dissociation of adsorbed SiHCl3 into adsorbed SiCl3 and H on Co(0001)
functional: harmonic transition-state theory on RPBE//rev-vdW-DF2
remark: the path may rise further; it probably has a faster way to split; only an estimate, as no saddle converged; further bonds break past the saddle; the reactant is unbound in this method, so this means little
log10 k_fwd (s⁻¹) at 200 °C: 1.5
log10 k_fwd (s⁻¹) at 300 °C: 3.3
log10 k_fwd (s⁻¹) at 400 °C: 4.5

SiI4(ads) → SiI3(ads) + I(ads) on Si-terminated C54-phase TiSi2(111)
functional: harmonic transition-state theory on r2SCAN+rVV10//rev-vdW-DF2
remark: the same calculation in rev-vdW-DF2 missed its lab check on barriers; the saddle is mainly another motion than the bond's breaking
log10 k_fwd (s⁻¹) at 200 °C: 10.9
log10 k_fwd (s⁻¹) at 300 °C: 11.2
log10 k_fwd (s⁻¹) at 400 °C: 11.4
log10(k_rev/s⁻¹) at 300 °C, per site at unit coverages: -0.2
base-10 logarithm of the reactive sticking coefficient at 300 °C: -0.2

CHCHCHCHCCHC + O → CCHCHCHCCHC + OH reaction with all species adsorbed on Ru(10-11)
functional: harmonic transition-state theory on r2SCAN+rVV10//rev-vdW-DF2
remark: the same calculation in rev-vdW-DF2 missed its lab check on barriers
log10 of the forward rate coefficient in s⁻¹ per surface site at 200 °C, for unit coverages of the reactants: -1.0
log10 of the forward rate coefficient in s⁻¹ per surface site at 300 °C, for unit coverages of the reactants: 1.5
log10 of the forward rate coefficient in s⁻¹ per surface site at 400 °C, for unit coverages of the reactants: 3.2
log10(k_rev/s⁻¹) at 300 °C, per site at unit coverages: -0.5

reaction C6H6* → cyclo[CCHCHCHCHCH]* + H* on Al-terminated γ-TiAl(110)
functional: harmonic transition-state theory on r2SCAN+rVV10//rev-vdW-DF2
remark: the same calculation in rev-vdW-DF2 missed its lab check on barriers; the slab's lower magnetic state isn't used
log10 k_fwd (s⁻¹) at 200 °C: -1.0
log10 k_fwd (s⁻¹) at 300 °C: 1.4
log10 k_fwd (s⁻¹) at 400 °C: 3.0
log10(k_rev/s⁻¹) at 300 °C, per site at unit coverages: 2.8
base-10 logarithm of the reactive sticking coefficient at 300 °C: -9.7

Cl atom transfer from adsorbed SiClF2 to the Si-terminated NbSi2(10-12) surface, leaving SiF2*
functional: harmonic transition-state theory on RPBE//rev-vdW-DF2
log10 k_fwd (s⁻¹) at 200 °C: 10.3
log10 k_fwd (s⁻¹) at 300 °C: 10.7
log10 k_fwd (s⁻¹) at 400 °C: 10.9
log10(k_rev/s⁻¹) at 300 °C, per site at unit coverages: 7.7

reaction cyclo[C(CH2CH3)CH2CH2CHCH]* → EtCpH* + H* on Rh(111), EtCpH: 1-ethylcyclopentadiene
functional: harmonic transition-state theory on rev-vdW-DF2
remark: this method missed its lab check on barriers
log10 k_fwd (s⁻¹) at 200 °C: 10.0
log10 k_fwd (s⁻¹) at 300 °C: 10.5
log10 k_fwd (s⁻¹) at 400 °C: 10.8
log10(k_rev/s⁻¹) at 300 °C, per site at unit coverages: 6.3

surface reaction Ti(NH2)Cl3_ads → TiCl3_ads + NH2_ads at the N/Ti-terminated (100) surface of TiN
functional: harmonic transition-state theory on r2SCAN+rVV10//rev-vdW-DF2
remark: the same calculation in rev-vdW-DF2 missed its lab check on barriers
log10 k_fwd (s⁻¹) at 200 °C: -6.0
log10 k_fwd (s⁻¹) at 300 °C: -2.5
log10 k_fwd (s⁻¹) at 400 °C: 0.0
log10(k_rev/s⁻¹) at 300 °C, per site at unit coverages: 10.0

CNH2* → NH2* + C* on the Si-terminated (011) surface of MnP-type RhSi (b < a < c)
functional: harmonic transition-state theory on r2SCAN+rVV10//rev-vdW-DF2
remark: the same calculation in rev-vdW-DF2 missed its lab check on barriers
log10 k_fwd (s⁻¹) at 200 °C: -1.7
log10 k_fwd (s⁻¹) at 300 °C: 0.9
log10 k_fwd (s⁻¹) at 400 °C: 2.7
log10(k_rev/s⁻¹) at 300 °C, per site at unit coverages: -0.9

surface reaction CHCHCCHCH_ads → CHCHCCH_ads + CH_ads at the Co/Si-terminated (110) surface of CoSi2
functional: harmonic transition-state theory on r2SCAN+rVV10//rev-vdW-DF2
remark: the same calculation in rev-vdW-DF2 missed its lab check on barriers
log10 k_fwd (s⁻¹) at 200 °C: -6.9
log10 k_fwd (s⁻¹) at 300 °C: -3.4
log10 k_fwd (s⁻¹) at 400 °C: -1.0
log10(k_rev/s⁻¹) at 300 °C, per site at unit coverages: 2.8

elementary step MoOBr4* + * → MoOBr3* + Br* on tetragonal MoSi2(112) with Si termination
functional: harmonic transition-state theory on RPBE//rev-vdW-DF2
remark: the surface itself rearranges; further bonds break past the saddle
log10 k_fwd (s⁻¹) at 200 °C: 11.5
log10 k_fwd (s⁻¹) at 300 °C: 11.8
log10 k_fwd (s⁻¹) at 400 °C: 11.9

reaction Al(N(CH3)2)(hfac)* → Al(N(CH3)2)* + hfac* on Al-terminated θ-CuAl2(001), hfac: hexafluoroacetylacetonate
functional: harmonic transition-state theory on optB88-vdW//rev-vdW-DF2
remark: the same calculation in rev-vdW-DF2 missed its lab check on barriers; the barrier may be too low, as DFT didn't follow the whole path; the barrier may be far too high, as the path may not begin at the reactant's lowest pose
log10 k_fwd (s⁻¹) at 200 °C: 2.8
log10 k_fwd (s⁻¹) at 300 °C: 4.5
log10 k_fwd (s⁻¹) at 400 °C: 5.8

the reaction Ir(cyclo[C(CHCH3)CHCHCHCH])(cod)* → Ir(cod)* + cyclo[C(CHCH3)CHCHCHCH]* on Al/Ir-terminated IrAl(110), cod: 1,5-cyclooctadiene
functional: harmonic transition-state theory on optB88-vdW//rev-vdW-DF2
remark: the same calculation in rev-vdW-DF2 missed its lab check on barriers
log10 k_fwd (s⁻¹) at 200 °C: 12.9
log10 k_fwd (s⁻¹) at 300 °C: 13.0
log10 k_fwd (s⁻¹) at 400 °C: 13.1
log10(k_rev/s⁻¹) at 300 °C, per site at unit coverages: 3.1

reaction CoH(tmeda)Cl* + H* → Co(tmeda)Cl* + H2* on Al/Co-terminated CoAl(110), tmeda: tetramethylethylenediamine
functional: harmonic transition-state theory on RPBE//rev-vdW-DF2
remark: the program warned about an electronic state
log10 of the forward rate coefficient in s⁻¹ per surface site at 200 °C, for unit coverages of the reactants: -4.9
log10 of the forward rate coefficient in s⁻¹ per surface site at 300 °C, for unit coverages of the reactants: -1.6
log10 of the forward rate coefficient in s⁻¹ per surface site at 400 °C, for unit coverages of the reactants: 0.7

dissociation of adsorbed CH2CCHCCH into adsorbed CHCCHCCH and H on Mo(110)
functional: harmonic transition-state theory on optB88-vdW//rev-vdW-DF2
remark: the same calculation in rev-vdW-DF2 missed its lab check on barriers
log10 k_fwd (s⁻¹) at 200 °C: 11.2
log10 k_fwd (s⁻¹) at 300 °C: 11.6
log10 k_fwd (s⁻¹) at 400 °C: 11.9
log10(k_rev/s⁻¹) at 300 °C, per site at unit coverages: 4.9
base-10 logarithm of the reactive sticking coefficient at 300 °C: 0.0

dissociation of adsorbed SiHF2 into adsorbed SiHF and F on the Co/Si-terminated CoSi(100) surface
functional: harmonic transition-state theory on RPBE//rev-vdW-DF2
log10 k_fwd (s⁻¹) at 200 °C: 5.2
log10 k_fwd (s⁻¹) at 300 °C: 6.5
log10 k_fwd (s⁻¹) at 400 °C: 7.4
log10(k_rev/s⁻¹) at 300 °C, per site at unit coverages: 10.8

fragmentation of adsorbed Ta(CH2)(CH3)2Cl2 into Ta(CH3)2Cl2 and CH2 adspecies on Si-terminated TaSi2(10-12)
functional: harmonic transition-state theory on rev-vdW-DF2
remark: this method missed its lab check on barriers; the barrier may be far too high, as the path may not begin at the reactant's lowest pose
log10 k_fwd (s⁻¹) at 200 °C: 2.5
log10 k_fwd (s⁻¹) at 300 °C: 4.2
log10 k_fwd (s⁻¹) at 400 °C: 5.5